Simulation summary

HSE06@PBE predicts that trigonal YAlN2 (P3m1) (+3% biaxial strain in the (0001) plane) has a calculated lowest direct band-gap energy E_dir of 2.946 eV.